Relaxed structures from a DFT study of O on C's site at the threading edge (a-type) dislocation in SiC (P63mc)

They can include metastable forms and reference structures, such as a clean host or a free molecule. Learned potentials proposed many of the starting structures, and made any amorphous part.

The defect in the dipole's cell (C239OSi240, charge -2), relaxed in r2SCAN:
480
Lattice="13.9724 -16.1839 0.0157 16.7774 16.1839 -0.0009 0 0 10.0766" pbc="T T T"
Si 19.753 -5.742 0.013
Si 3.004 -3.271 0.005
Si 8.896 -3.316 0.014
Si 11.847 -3.195 0.009
Si 24.568 -3.053 0.013
Si 21.302 -2.881 0.018
Si 9.951 -0.521 0.013
Si 16.022 -0.395 0.008
Si 26.496 -0.407 0.015
Si 23.357 -0.301 0.04
Si 22.572 2.531 0.009
Si 9.03 4.896 0.006
Si 4.804 -0.78 0.054
Si 7.117 -0.806 0.118
Si 19.135 -0.275 0.086
Si 7.693 2.072 0.052
C 14.79 -13.961 1.894
C 13.479 -11.27 1.896
C 16.611 -11.308 1.905
C 10.42 -11.242 1.888
C 8.995 -8.583 1.883
C 12.032 -8.601 1.892
C 15.111 -8.59 1.899
C 18.238 -8.573 1.906
C 21.337 -8.543 1.909
C 7.48 -5.994 1.877
C 10.503 -5.958 1.888
C 13.528 -5.908 1.895
C 16.616 -5.855 1.898
C 19.761 -5.712 1.913
C 22.883 -5.72 1.909
C 5.947 -3.457 1.859
C 8.915 -3.36 1.888
C 3.003 -3.277 1.883
C 11.855 -3.225 1.896
C 14.883 -3.176 1.898
C 17.999 -3.065 1.903
C 24.61 -3.073 1.906
C 21.349 -2.812 1.912
C 7.313 -0.794 1.913
C 4.64 -0.715 1.891
C 1.809 -0.498 1.876
C 10.049 -0.541 1.885
C 12.976 -0.462 1.887
C 15.957 -0.411 1.891
C 26.534 -0.416 1.902
C 29.572 -0.448 1.896
C 23.493 -0.311 1.913
C 18.894 -0.179 1.891
C 3.995 2.115 1.868
C 7.619 2.071 1.916
C 10.847 2.224 1.883
C 13.928 2.293 1.879
C 25.493 2.317 1.881
C 28.488 2.254 1.891
C 16.892 2.384 1.866
C 19.79 2.522 1.883
C 22.597 2.491 1.884
C 5.826 4.784 1.896
C 9.006 4.895 1.905
C 12.134 4.98 1.888
C 15.187 5.029 1.88
C 24.195 5.036 1.875
C 18.185 5.086 1.872
C 21.191 5.132 1.877
C 10.476 7.686 1.893
C 13.576 7.697 1.886
C 16.623 7.706 1.88
C 19.656 7.691 1.878
C 22.724 7.656 1.877
C 21.196 10.223 1.876
C 18.172 10.323 1.881
C 12.055 10.388 1.888
C 15.138 10.371 1.884
C 16.804 13.026 1.886
C 13.755 13.057 1.887
Si 13.176 -14.861 2.527
Si 11.908 -12.158 2.524
Si 14.998 -12.182 2.524
Si 10.494 -9.481 2.523
Si 13.557 -9.49 2.525
Si 16.667 -9.495 2.525
Si 19.797 -9.535 2.526
Si 5.948 -6.803 2.521
Si 8.996 -6.841 2.523
Si 12.024 -6.831 2.525
Si 15.09 -6.789 2.524
Si 18.218 -6.715 2.527
Si 21.321 -6.671 2.529
Si 7.452 -4.267 2.521
Si 4.449 -4.233 2.521
Si 10.417 -4.201 2.528
Si 13.405 -4.12 2.524
Si 16.501 -4.045 2.524
Si 26.127 -4.008 2.532
Si 22.933 -3.861 2.539
Si 19.711 -3.802 2.539
Si 5.982 -1.738 2.533
Si 8.732 -1.605 2.547
Si 3.166 -1.519 2.536
Si 11.57 -1.434 2.522
Si 14.547 -1.384 2.515
Si 27.995 -1.351 2.53
Si 17.629 -1.272 2.507
Si 24.911 -1.301 2.534
Si 5.385 0.948 2.541
Si 9.367 1.195 2.513
Si 2.293 1.258 2.518
Si 12.487 1.316 2.512
Si 15.509 1.37 2.504
Si 23.948 1.449 2.509
Si 26.913 1.354 2.523
Si 18.423 1.482 2.475
Si 21.177 1.494 2.5
Si 7.46 3.85 2.519
Si 4.188 3.908 2.506
Si 10.625 4.018 2.51
Si 13.709 4.081 2.511
Si 16.725 4.14 2.506
Si 25.648 4.082 2.518
Si 22.664 4.223 2.512
Si 19.709 4.251 2.51
Si 8.939 6.716 2.516
Si 12.045 6.781 2.514
Si 15.113 6.801 2.514
Si 18.143 6.83 2.515
Si 24.234 6.775 2.518
Si 21.186 6.851 2.519
Si 19.668 9.421 2.52
Si 10.47 9.51 2.516
Si 13.587 9.482 2.516
Si 16.642 9.464 2.518
Si 15.25 12.143 2.517
Si 18.258 12.074 2.521
Si 17.046 14.802 2.516
Si 21.734 -0.891 2.639
C 5.994 -1.763 4.349
O 21.176 1.926 4.345
C 13.182 -14.868 4.424
C 11.919 -12.167 4.42
C 15.005 -12.181 4.424
C 19.8 -9.552 4.434
C 10.496 -9.493 4.415
C 13.561 -9.495 4.421
C 16.668 -9.494 4.427
C 8.996 -6.854 4.406
C 5.945 -6.811 4.401
C 12.02 -6.842 4.417
C 15.086 -6.797 4.425
C 18.219 -6.725 4.434
C 21.325 -6.687 4.437
C 7.452 -4.293 4.392
C 4.454 -4.242 4.391
C 10.407 -4.219 4.41
C 13.391 -4.138 4.419
C 16.488 -4.058 4.429
C 26.143 -4.011 4.434
C 22.949 -3.907 4.45
C 19.72 -3.821 4.446
C 3.175 -1.557 4.404
C 8.737 -1.646 4.416
C 11.561 -1.47 4.415
C 14.525 -1.408 4.412
C 28.019 -1.361 4.425
C 17.584 -1.313 4.407
C 24.917 -1.297 4.429
C 5.181 0.956 4.355
C 9.519 1.208 4.405
C 2.259 1.267 4.42
C 12.504 1.304 4.414
C 26.919 1.344 4.418
C 15.507 1.358 4.407
C 23.9 1.432 4.404
C 18.466 1.504 4.389
C 7.447 3.787 4.42
C 4.179 3.914 4.411
C 10.631 4.017 4.413
C 13.701 4.069 4.411
C 16.723 4.128 4.406
C 25.649 4.065 4.415
C 22.673 4.245 4.397
C 19.693 4.278 4.394
C 8.931 6.696 4.419
C 12.046 6.774 4.414
C 15.112 6.791 4.41
C 18.137 6.833 4.401
C 24.235 6.775 4.405
C 21.183 6.853 4.398
C 19.668 9.418 4.399
C 10.475 9.491 4.421
C 13.593 9.475 4.414
C 16.643 9.457 4.406
C 15.265 12.134 4.41
C 18.265 12.058 4.4
C 17.07 14.784 4.41
C 21.732 -1.105 4.477
Si 14.789 -13.969 5.048
Si 10.43 -11.252 5.045
Si 13.493 -11.275 5.043
Si 16.624 -11.318 5.037
Si 8.998 -8.579 5.043
Si 12.033 -8.604 5.043
Si 15.114 -8.596 5.042
Si 18.244 -8.595 5.042
Si 21.336 -8.571 5.044
Si 7.477 -5.989 5.041
Si 10.49 -5.954 5.043
Si 13.516 -5.914 5.043
Si 16.609 -5.864 5.045
Si 22.894 -5.751 5.048
Si 19.76 -5.735 5.043
Si 5.971 -3.425 5.039
Si 3.027 -3.283 5.033
Si 8.881 -3.349 5.044
Si 11.822 -3.236 5.042
Si 14.853 -3.184 5.041
Si 17.986 -3.076 5.047
Si 4.72 -0.707 4.998
Si 7.277 -0.665 5.036
Si 1.872 -0.505 5.05
Si 12.93 -0.475 5.045
Si 15.925 -0.417 5.04
Si 26.557 -0.427 5.048
Si 23.422 -0.333 5.045
Si 18.899 -0.208 5.028
Si 7.748 1.761 5.042
Si 3.965 2.092 5.019
Si 10.889 2.219 5.029
Si 28.5 2.242 5.047
Si 13.927 2.274 5.037
Si 25.486 2.295 5.049
Si 16.893 2.361 5.044
Si 22.638 2.547 5.037
Si 19.741 2.589 5.039
Si 5.839 4.729 5.024
Si 8.98 4.818 5.024
Si 12.12 4.967 5.031
Si 15.175 5.013 5.035
Si 24.209 5.049 5.044
Si 18.165 5.102 5.039
Si 21.188 5.146 5.039
Si 10.469 7.654 5.031
Si 13.573 7.688 5.034
Si 16.619 7.707 5.036
Si 19.656 7.7 5.037
Si 22.723 7.663 5.04
Si 21.206 10.237 5.038
Si 18.181 10.323 5.036
Si 12.06 10.379 5.035
Si 15.147 10.367 5.035
Si 16.834 13.02 5.034
Si 13.781 13.053 5.034
Si 24.622 -3.074 5.051
Si 21.389 -2.878 5.058
Si 9.996 -0.56 5.051
Si 29.618 -0.456 5.053
C 14.82 -13.966 6.942
C 13.486 -11.267 6.934
C 16.613 -11.31 6.934
C 10.426 -11.242 6.93
C 9 -8.568 6.923
C 12.031 -8.59 6.93
C 15.11 -8.589 6.936
C 18.238 -8.59 6.943
C 21.338 -8.56 6.946
C 7.482 -5.983 6.916
C 10.489 -5.935 6.926
C 13.519 -5.899 6.933
C 16.615 -5.859 6.942
C 19.754 -5.746 6.946
C 5.943 -3.485 6.9
C 3.022 -3.284 6.905
C 8.86 -3.33 6.915
C 11.816 -3.217 6.928
C 14.865 -3.173 6.933
C 18.003 -3.081 6.945
C 5.083 -0.795 6.889
C 6.744 -0.809 6.915
C 1.998 -0.514 6.934
C 9.822 -0.546 6.942
C 12.891 -0.471 6.932
C 29.651 -0.454 6.941
C 15.924 -0.424 6.923
C 26.583 -0.423 6.938
C 18.95 -0.328 6.89
C 23.548 -0.338 6.925
C 4.054 2.111 6.929
C 7.648 2.069 6.947
C 10.858 2.229 6.93
C 28.511 2.248 6.935
C 13.926 2.286 6.926
C 16.912 2.348 6.922
C 25.499 2.301 6.931
C 22.614 2.54 6.878
C 19.787 2.559 6.878
C 5.837 4.77 6.927
C 9.016 4.887 6.922
C 12.138 4.984 6.924
C 15.192 5.024 6.922
C 18.181 5.108 6.917
C 24.203 5.061 6.921
C 21.19 5.178 6.904
C 10.477 7.679 6.928
C 13.579 7.702 6.925
C 16.624 7.719 6.919
C 19.653 7.714 6.912
C 22.725 7.681 6.915
C 21.195 10.233 6.911
C 18.177 10.335 6.915
C 12.052 10.394 6.93
C 15.144 10.381 6.923
C 16.831 13.03 6.919
C 13.767 13.062 6.924
C 22.878 -5.735 6.952
C 24.59 -3.066 6.951
C 21.307 -2.87 6.966
Si 4.567 -2.487 7.545
Si 5.858 2.887 7.543
Si 7.399 5.746 7.55
Si 16.495 -13.116 7.567
Si 13.33 -13.046 7.568
Si 18.234 -10.455 7.562
Si 11.981 -10.36 7.564
Si 15.075 -10.391 7.563
Si 8.961 -10.3 7.565
Si 7.489 -7.69 7.562
Si 10.517 -7.686 7.563
Si 13.564 -7.687 7.563
Si 16.664 -7.682 7.563
Si 19.781 -7.623 7.565
Si 5.955 -5.155 7.559
Si 8.956 -5.065 7.564
Si 11.964 -4.995 7.562
Si 15.024 -4.97 7.562
Si 18.134 -4.896 7.564
Si 24.484 -4.868 7.569
Si 21.309 -4.77 7.574
Si 7.32 -2.499 7.551
Si 10.237 -2.317 7.562
Si 13.257 -2.258 7.561
Si 16.332 -2.21 7.562
Si 26.243 -2.197 7.569
Si 19.511 -2.08 7.566
Si 23.064 -2.086 7.578
Si 3.731 0.331 7.556
Si 8.066 0.318 7.602
Si 0.536 0.444 7.557
Si 11.245 0.448 7.566
Si 14.312 0.502 7.564
Si 25.148 0.531 7.571
Si 28.189 0.477 7.569
Si 17.312 0.574 7.561
Si 22.332 0.836 7.56
Si 20.119 0.864 7.562
Si 9.156 3.07 7.554
Si 12.32 3.187 7.558
Si 15.358 3.246 7.559
Si 27.056 3.178 7.566
Si 24.122 3.329 7.558
Si 18.284 3.373 7.556
Si 21.204 3.488 7.562
Si 10.533 5.85 7.551
Si 13.634 5.913 7.554
Si 16.659 5.968 7.558
Si 19.668 6.003 7.561
Si 22.719 5.974 7.563
Si 21.192 8.528 7.558
Si 8.905 8.589 7.553
Si 12.025 8.591 7.553
Si 15.105 8.61 7.555
Si 18.145 8.597 7.556
Si 19.723 11.166 7.555
Si 13.63 11.282 7.554
Si 16.7 11.264 7.554
Si 18.412 13.903 7.553
Si 15.368 13.958 7.553
C 8.948 -10.299 9.446
C 7.49 -7.685 9.442
C 5.957 -5.142 9.434
C 8.979 -5.069 9.448
C 4.512 -2.489 9.425
C 7.396 -2.507 9.428
C 3.539 0.36 9.43
C 11.362 0.472 9.45
C 17.45 0.599 9.435
C 20.408 0.872 9.447
C 15.398 3.266 9.441
C 24.088 3.328 9.431
C 18.327 3.376 9.427
C 21.208 3.523 9.423
C 13.653 5.927 9.448
C 16.676 5.973 9.442
C 19.674 6.013 9.437
C 22.721 5.982 9.438
C 21.195 8.531 9.44
C 15.106 8.617 9.447
C 18.143 8.6 9.443
C 19.708 11.164 9.444
C 16.684 11.271 9.448
C 18.361 13.912 9.446
C 15.322 13.966 9.449
C 14.413 -15.727 9.459
C 16.454 -13.1 9.465
C 13.291 -13.035 9.461
C 11.965 -10.354 9.456
C 15.059 -10.382 9.464
C 18.228 -10.447 9.472
C 10.519 -7.687 9.451
C 13.565 -7.679 9.46
C 16.665 -7.673 9.466
C 19.779 -7.607 9.474
C 22.88 -7.582 9.475
C 11.984 -4.986 9.457
C 15.042 -4.957 9.461
C 18.146 -4.882 9.467
C 24.474 -4.858 9.47
C 21.309 -4.762 9.484
C 10.301 -2.304 9.454
C 13.313 -2.242 9.458
C 16.383 -2.191 9.463
C 26.201 -2.187 9.469
C 19.562 -2.062 9.483
C 23.022 -2.08 9.48
C 8.308 0.362 9.455
C 14.404 0.524 9.452
C 28.111 0.49 9.462
C 25.029 0.554 9.464
C 22.045 0.853 9.451
C 5.842 2.863 9.46
C 9.2 3.101 9.462
C 12.362 3.21 9.452
C 27.02 3.191 9.45
C 7.4 5.76 9.461
C 10.551 5.871 9.457
C 12.028 8.603 9.453
C 13.615 11.291 9.45
Si 14.788 -13.961 10.083
Si 13.471 -11.261 10.083
Si 16.601 -11.309 10.085
Si 10.412 -11.23 10.081
Si 8.995 -8.558 10.081
Si 12.029 -8.582 10.082
Si 15.108 -8.582 10.082
Si 18.236 -8.586 10.084
Si 21.337 -8.556 10.087
Si 7.483 -5.958 10.081
Si 10.498 -5.926 10.083
Si 13.528 -5.884 10.081
Si 16.622 -5.846 10.08
Si 22.876 -5.73 10.088
Si 5.955 -3.42 10.071
Si 14.894 -3.151 10.083
Si 18.03 -3.058 10.085
Si 1.894 -0.496 10.069
Si 12.966 -0.448 10.081
Si 29.584 -0.441 10.087
Si 4.016 2.102 10.065
Si 10.887 2.241 10.075
Si 13.964 2.301 10.072
Si 25.46 2.317 10.077
Si 28.474 2.257 10.083
Si 16.955 2.361 10.063
Si 19.836 2.547 10.082
Si 5.836 4.761 10.071
Si 12.153 4.992 10.073
Si 15.207 5.036 10.071
Si 18.202 5.11 10.072
Si 24.188 5.062 10.076
Si 21.194 5.194 10.083
Si 10.482 7.686 10.073
Si 13.582 7.71 10.072
Si 16.629 7.724 10.074
Si 19.658 7.728 10.078
Si 22.729 7.695 10.078
Si 18.172 10.343 10.076
Si 21.202 10.257 10.079
Si 12.045 10.403 10.071
Si 15.137 10.39 10.073
Si 16.806 13.044 10.076
Si 13.741 13.075 10.074

The defect in the dipole's cell (C239OSi240, charge -2), relaxed in r2SCAN:
480
Lattice="13.9724 -16.1839 0.0157 16.7774 16.1839 -0.0009 0 0 10.0766" pbc="T T T"
Si 8.99 -8.571 0.009
Si 7.483 -5.969 0.012
Si 10.498 -5.936 0.01
Si 5.96 -3.425 0.007
Si 3.015 -3.269 0.01
Si 8.902 -3.329 0.023
Si 11.847 -3.196 0.011
Si 9.947 -0.524 0.017
Si 12.955 -0.441 0.006
Si 16.009 -0.378 0.012
Si 23.372 -0.296 0.024
Si 7.663 2.075 0.043
Si 19.823 2.546 0.019
Si 22.559 2.511 0.024
Si 24.179 5.045 0.01
Si 18.193 5.11 0.009
Si 21.188 5.177 0.019
Si 19.659 7.719 0.008
Si 22.726 7.68 0.009
Si 21.206 10.249 0.009
Si 18.18 10.34 0.003
Si 4.818 -0.772 0.068
Si 7.128 -0.815 0.126
Si 19.127 -0.247 0.102
C 14.815 -13.957 1.891
C 13.486 -11.268 1.894
C 16.614 -11.297 1.901
C 10.422 -11.249 1.889
C 8.989 -8.599 1.888
C 12.033 -8.604 1.893
C 15.112 -8.581 1.897
C 18.238 -8.553 1.901
C 21.334 -8.53 1.902
C 7.48 -6.005 1.884
C 10.503 -5.968 1.892
C 13.529 -5.905 1.895
C 16.618 -5.84 1.895
C 19.769 -5.69 1.903
C 22.893 -5.718 1.895
C 5.957 -3.454 1.871
C 8.92 -3.373 1.895
C 3.021 -3.268 1.889
C 11.856 -3.23 1.899
C 14.884 -3.168 1.898
C 24.638 -3.081 1.894
C 18.006 -3.045 1.902
C 21.395 -2.803 1.924
C 7.328 -0.789 1.925
C 4.67 -0.684 1.909
C 10.047 -0.55 1.888
C 1.832 -0.492 1.874
C 12.964 -0.458 1.889
C 15.938 -0.397 1.894
C 26.571 -0.417 1.889
C 29.6 -0.446 1.892
C 23.553 -0.332 1.906
C 18.862 -0.147 1.912
C 4.032 2.124 1.87
C 7.529 2.056 1.917
C 10.802 2.223 1.878
C 13.888 2.302 1.881
C 25.506 2.306 1.876
C 28.508 2.253 1.887
C 16.848 2.403 1.867
C 22.573 2.433 1.894
C 19.773 2.5 1.879
C 5.815 4.809 1.889
C 8.982 4.892 1.897
C 12.11 4.983 1.887
C 15.164 5.04 1.883
C 24.181 5.009 1.886
C 18.176 5.082 1.884
C 21.185 5.108 1.888
C 22.721 7.641 1.884
C 10.469 7.686 1.887
C 13.57 7.7 1.884
C 16.623 7.706 1.885
C 19.658 7.682 1.885
C 21.202 10.219 1.883
C 18.182 10.324 1.885
C 12.064 10.385 1.881
C 15.146 10.37 1.884
C 16.822 13.027 1.885
C 13.775 13.056 1.882
Si 13.2 -14.857 2.523
Si 11.914 -12.157 2.522
Si 15.007 -12.176 2.521
Si 10.493 -9.488 2.525
Si 13.56 -9.488 2.524
Si 16.667 -9.483 2.521
Si 19.791 -9.518 2.521
Si 8.994 -6.856 2.529
Si 5.948 -6.819 2.528
Si 12.026 -6.836 2.527
Si 15.092 -6.78 2.522
Si 18.218 -6.696 2.518
Si 21.326 -6.662 2.518
Si 7.455 -4.279 2.53
Si 4.459 -4.237 2.528
Si 10.421 -4.213 2.534
Si 13.408 -4.118 2.525
Si 16.505 -4.029 2.521
Si 26.153 -4.016 2.522
Si 22.969 -3.874 2.513
Si 19.72 -3.781 2.521
Si 5.996 -1.734 2.547
Si 3.195 -1.504 2.538
Si 11.567 -1.439 2.524
Si 14.535 -1.375 2.516
Si 28.029 -1.35 2.521
Si 24.973 -1.311 2.509
Si 17.611 -1.246 2.515
Si 5.505 0.994 2.519
Si 9.33 1.175 2.515
Si 2.327 1.264 2.51
Si 12.45 1.32 2.514
Si 15.472 1.389 2.512
Si 23.958 1.45 2.508
Si 26.933 1.356 2.519
Si 18.378 1.523 2.495
Si 4.19 3.922 2.501
Si 7.427 3.865 2.521
Si 10.6 4.019 2.508
Si 13.687 4.09 2.513
Si 25.646 4.073 2.519
Si 16.702 4.156 2.513
Si 19.7 4.223 2.53
Si 22.646 4.17 2.533
Si 8.929 6.718 2.511
Si 24.224 6.75 2.526
Si 12.038 6.782 2.512
Si 15.107 6.807 2.517
Si 18.143 6.823 2.524
Si 21.185 6.826 2.529
Si 19.675 9.411 2.526
Si 10.479 9.506 2.506
Si 13.595 9.48 2.513
Si 16.651 9.462 2.52
Si 15.269 12.141 2.515
Si 18.277 12.076 2.523
Si 17.072 14.804 2.514
Si 8.74 -1.623 2.554
Si 21.833 -0.904 2.556
Si 21.128 1.447 2.618
O 22.094 -1.279 4.319
C 13.216 -14.864 4.42
C 11.929 -12.165 4.418
C 15.016 -12.176 4.42
C 10.499 -9.5 4.417
C 13.568 -9.491 4.42
C 16.672 -9.479 4.423
C 19.794 -9.53 4.428
C 8.996 -6.871 4.412
C 5.947 -6.829 4.408
C 12.027 -6.848 4.418
C 15.094 -6.784 4.423
C 18.226 -6.698 4.427
C 21.332 -6.675 4.427
C 4.464 -4.25 4.398
C 7.456 -4.308 4.401
C 10.417 -4.238 4.416
C 13.398 -4.135 4.42
C 16.503 -4.033 4.427
C 26.17 -4.02 4.425
C 22.987 -3.919 4.432
C 19.756 -3.772 4.428
C 6.012 -1.768 4.365
C 8.76 -1.684 4.421
C 3.213 -1.538 4.407
C 11.558 -1.476 4.415
C 14.515 -1.399 4.413
C 28.058 -1.364 4.417
C 17.581 -1.273 4.411
C 24.988 -1.321 4.408
C 5.305 1.025 4.377
C 9.459 1.203 4.397
C 2.302 1.272 4.415
C 12.448 1.309 4.416
C 26.957 1.345 4.415
C 15.429 1.381 4.415
C 23.97 1.417 4.401
C 18.295 1.607 4.397
C 7.419 3.812 4.415
C 4.181 3.933 4.407
C 10.602 4.021 4.41
C 13.671 4.082 4.414
C 25.656 4.055 4.414
C 16.677 4.167 4.411
C 22.654 4.169 4.412
C 19.673 4.258 4.408
C 8.924 6.704 4.414
C 24.228 6.742 4.413
C 12.036 6.779 4.412
C 15.099 6.808 4.411
C 18.132 6.831 4.408
C 21.183 6.826 4.407
C 19.675 9.407 4.405
C 10.484 9.493 4.413
C 13.6 9.478 4.411
C 16.652 9.46 4.408
C 15.286 12.133 4.407
C 18.286 12.061 4.403
C 17.101 14.786 4.408
C 21.086 1.531 4.453
Si 14.821 -13.965 5.043
Si 10.431 -11.257 5.044
Si 13.501 -11.273 5.041
Si 16.628 -11.306 5.034
Si 8.989 -8.601 5.047
Si 12.035 -8.608 5.044
Si 15.117 -8.585 5.04
Si 18.244 -8.578 5.038
Si 21.333 -8.566 5.038
Si 7.476 -6.007 5.048
Si 10.492 -5.971 5.048
Si 13.519 -5.911 5.043
Si 16.614 -5.841 5.042
Si 22.91 -5.767 5.041
Si 19.772 -5.731 5.039
Si 5.978 -3.435 5.049
Si 3.049 -3.275 5.037
Si 11.824 -3.241 5.044
Si 14.853 -3.169 5.041
Si 24.672 -3.084 5.047
Si 17.987 -3.026 5.048
Si 21.454 -2.979 5.038
Si 4.763 -0.677 5.002
Si 9.99 -0.564 5.05
Si 1.902 -0.499 5.05
Si 12.912 -0.466 5.047
Si 29.651 -0.452 5.049
Si 15.891 -0.381 5.046
Si 26.614 -0.419 5.042
Si 23.591 -0.308 5.016
Si 18.78 -0.032 5.033
Si 7.634 1.681 5.044
Si 3.999 2.11 5.012
Si 10.831 2.218 5.024
Si 28.529 2.245 5.043
Si 13.869 2.286 5.04
Si 25.513 2.293 5.046
Si 22.551 2.408 5.042
Si 19.729 2.527 5.046
Si 5.835 4.748 5.018
Si 8.953 4.818 5.017
Si 12.095 4.97 5.03
Si 15.147 5.035 5.038
Si 24.183 5.002 5.046
Si 18.158 5.093 5.043
Si 21.179 5.1 5.04
Si 22.719 7.638 5.046
Si 10.465 7.654 5.026
Si 13.568 7.693 5.034
Si 16.62 7.707 5.039
Si 19.66 7.683 5.042
Si 21.211 10.226 5.044
Si 18.194 10.321 5.038
Si 12.074 10.376 5.031
Si 15.16 10.367 5.034
Si 16.856 13.021 5.034
Si 13.81 13.053 5.029
Si 8.892 -3.377 5.054
Si 7.32 -0.733 5.088
Si 16.8 2.416 5.055
C 14.837 -13.962 6.938
C 13.493 -11.264 6.931
C 16.616 -11.3 6.93
C 10.429 -11.245 6.93
C 8.999 -8.58 6.927
C 12.033 -8.593 6.931
C 15.113 -8.579 6.934
C 18.237 -8.572 6.938
C 21.334 -8.547 6.939
C 7.482 -5.995 6.923
C 10.491 -5.945 6.93
C 13.521 -5.895 6.934
C 16.618 -5.842 6.938
C 19.759 -5.723 6.937
C 22.884 -5.726 6.942
C 5.946 -3.496 6.911
C 3.033 -3.284 6.909
C 8.862 -3.344 6.925
C 11.816 -3.219 6.93
C 14.864 -3.162 6.932
C 18.006 -3.059 6.94
C 24.61 -3.064 6.94
C 21.334 -2.814 6.909
C 5.096 -0.794 6.896
C 9.812 -0.551 6.942
C 2.015 -0.509 6.935
C 12.876 -0.465 6.933
C 29.668 -0.451 6.937
C 15.906 -0.404 6.928
C 26.596 -0.42 6.929
C 18.928 -0.291 6.878
C 23.526 -0.346 6.873
C 4.065 2.118 6.925
C 7.609 2.058 6.944
C 10.822 2.232 6.927
C 13.888 2.3 6.931
C 25.508 2.302 6.929
C 28.526 2.25 6.931
C 16.866 2.375 6.936
C 22.624 2.529 6.906
C 19.738 2.577 6.916
C 5.829 4.783 6.923
C 8.996 4.89 6.917
C 12.116 4.991 6.923
C 15.168 5.039 6.927
C 24.2 5.046 6.926
C 18.164 5.116 6.923
C 21.184 5.163 6.911
C 10.47 7.684 6.923
C 13.571 7.708 6.924
C 16.619 7.724 6.922
C 19.652 7.706 6.918
C 22.723 7.667 6.922
C 21.198 10.224 6.918
C 18.184 10.333 6.918
C 12.058 10.396 6.924
C 15.15 10.383 6.922
C 16.845 13.031 6.918
C 13.783 13.064 6.918
C 6.745 -0.838 6.955
Si 19.491 -2.03 7.549
Si 22.31 0.837 7.549
Si 5.851 2.892 7.54
Si 9.123 3.065 7.544
Si 7.389 5.754 7.544
Si 10.516 5.851 7.547
Si 8.904 8.591 7.548
Si 16.506 -13.109 7.563
Si 13.343 -13.043 7.565
Si 11.982 -10.362 7.564
Si 15.077 -10.384 7.56
Si 18.232 -10.443 7.557
Si 8.954 -10.313 7.567
Si 7.485 -7.705 7.568
Si 10.514 -7.696 7.567
Si 13.562 -7.684 7.563
Si 16.663 -7.668 7.56
Si 19.78 -7.612 7.56
Si 5.956 -5.167 7.567
Si 8.957 -5.079 7.571
Si 11.962 -4.998 7.564
Si 15.022 -4.96 7.561
Si 18.133 -4.874 7.559
Si 24.498 -4.866 7.561
Si 21.317 -4.763 7.556
Si 4.575 -2.487 7.551
Si 7.323 -2.52 7.574
Si 10.235 -2.322 7.566
Si 13.251 -2.252 7.562
Si 16.323 -2.187 7.562
Si 26.266 -2.193 7.562
Si 23.089 -2.078 7.558
Si 3.746 0.335 7.559
Si 8.056 0.312 7.606
Si 0.554 0.449 7.555
Si 11.228 0.451 7.566
Si 14.289 0.519 7.568
Si 25.159 0.543 7.553
Si 28.208 0.484 7.565
Si 17.284 0.611 7.569
Si 20.1 0.896 7.567
Si 12.287 3.193 7.558
Si 27.064 3.177 7.564
Si 15.322 3.263 7.569
Si 24.114 3.318 7.569
Si 18.256 3.387 7.575
Si 21.191 3.469 7.565
Si 13.617 5.919 7.556
Si 16.648 5.973 7.562
Si 19.664 5.991 7.566
Si 22.711 5.955 7.568
Si 21.191 8.516 7.564
Si 12.023 8.593 7.55
Si 15.104 8.612 7.556
Si 18.148 8.592 7.56
Si 19.731 11.163 7.559
Si 13.641 11.283 7.55
Si 16.71 11.263 7.554
Si 18.425 13.905 7.554
Si 15.385 13.96 7.55
C 7.487 -7.696 9.449
C 5.96 -5.147 9.444
C 4.523 -2.482 9.434
C 7.404 -2.518 9.446
C 3.555 0.368 9.433
C 11.349 0.475 9.449
C 25.037 0.546 9.448
C 17.435 0.616 9.443
C 22.041 0.831 9.448
C 27.029 3.187 9.448
C 15.367 3.28 9.446
C 24.085 3.315 9.443
C 18.305 3.383 9.442
C 21.202 3.511 9.432
C 13.634 5.933 9.449
C 16.664 5.976 9.448
C 19.669 6.006 9.445
C 22.716 5.97 9.445
C 21.195 8.524 9.447
C 12.023 8.606 9.449
C 15.103 8.619 9.449
C 18.144 8.598 9.448
C 19.715 11.165 9.449
C 13.623 11.292 9.447
C 16.691 11.272 9.449
C 18.373 13.915 9.447
C 15.336 13.968 9.446
C 14.43 -15.723 9.456
C 16.465 -13.091 9.462
C 13.304 -13.033 9.458
C 11.967 -10.356 9.455
C 15.061 -10.374 9.461
C 18.224 -10.429 9.467
C 8.943 -10.311 9.45
C 10.517 -7.696 9.455
C 13.563 -7.676 9.46
C 16.664 -7.659 9.463
C 19.778 -7.588 9.467
C 22.877 -7.572 9.467
C 8.98 -5.08 9.455
C 11.982 -4.988 9.46
C 15.04 -4.948 9.46
C 18.146 -4.864 9.462
C 24.484 -4.856 9.46
C 21.316 -4.736 9.469
C 10.301 -2.307 9.458
C 13.31 -2.238 9.459
C 16.381 -2.177 9.463
C 26.218 -2.186 9.461
C 23.04 -2.078 9.46
C 19.57 -2.044 9.476
C 8.305 0.365 9.46
C 14.387 0.536 9.455
C 28.128 0.491 9.455
C 20.403 0.869 9.45
C 5.834 2.877 9.455
C 9.168 3.104 9.459
C 12.33 3.216 9.451
C 7.389 5.775 9.455
C 10.533 5.876 9.453
Si 14.803 -13.956 10.08
Si 13.475 -11.259 10.081
Si 16.602 -11.299 10.081
Si 10.412 -11.234 10.081
Si 12.028 -8.585 10.082
Si 15.107 -8.574 10.079
Si 18.233 -8.57 10.078
Si 21.333 -8.544 10.08
Si 13.527 -5.882 10.081
Si 16.62 -5.832 10.076
Si 19.752 -5.723 10.078
Si 22.885 -5.723 10.073
Si 14.892 -3.141 10.082
Si 24.588 -3.053 10.074
Si 18.031 -3.038 10.079
Si 21.316 -2.857 10.081
Si 1.911 -0.492 10.068
Si 26.515 -0.405 10.078
Si 29.603 -0.438 10.082
Si 4.027 2.112 10.068
Si 10.858 2.243 10.072
Si 13.936 2.313 10.075
Si 25.463 2.317 10.074
Si 28.486 2.26 10.079
Si 16.929 2.382 10.073
Si 5.828 4.777 10.066
Si 9.011 4.902 10.076
Si 12.133 4.997 10.072
Si 15.19 5.046 10.076
Si 10.477 7.689 10.067
Si 13.577 7.712 10.071
Si 16.628 7.724 10.079
Si 12.054 10.402 10.065
Si 15.145 10.389 10.073
Si 16.821 13.045 10.076
Si 13.758 13.075 10.069
